Simulation summary

Task: estimate the RPA@PBEsol//r2SCAN+rVV10 result for HCl on OCH3-functionalized α-cristobalite SiO2(101) (4.9 OCH3 per nm²) (coverage 0.61 per nm², intact) (remark: not checked against measurements).
Answer: E_ads (negative for stable adsorption) -0.25 eV

Q: What does r2SCAN give for an O atom (bonded to 3 In and 1 Zn; 2.79 Å from the defect) at interstitial H (charge -1; as H on metal; nearest metals In at 2.1 Å, In at 2.1 Å, Zn at 2.7 Å, Ga at 2.7 Å and In at 2.7 Å) in amorphous InGaZnO4 (remark: not checked against measurements; a learned potential made the glass; usually not the lowest form at this charge; without the cell's charged background, about 0.2 eV higher per unit of positive charge; with the core hole its sign may differ)?
A: The initial-state O 1s binding energy relative to the average for oxygen in the defect-free film is 0.17 eV and the initial-state ΔBE(O 1s) vs. the same atom without the defect is -0.16 eV.

Q: What does r2SCAN+rVV10 give for the reaction AsH2C(CH3)3(g) → AsHC(CH3)3* + H* (dissociative adsorption) at two neighbouring rebonded atoms at a step's foot (bare Si and bare Si) on clean stepped Si(001)-2×1 with rebonded SB steps (4.73 nm² cell) (remark: a structure isn't fully relaxed; the steps were kept buckled, though a level form with spins is lower in some methods)?
A: The ZPE contribution to the overall reaction energy, from the separated reactants to the product is 0.03 eV.

Task: estimate the r2SCAN result for a Na-on-Hf substitution (Na_Hf) in baddeleyite-type HfO2 (net spin 3 μB at charge +2 and 2 μB at charge +1) (remark: the spin is unsure; the same atoms are lower as another defect; one charge would lose its carrier to a band).
Answer: generalized coordinate change ΔQ, charge states +2/+1 2.93 amu^½ Å and maximum atomic displacement between charge states +2 and +1 0.16 angstrom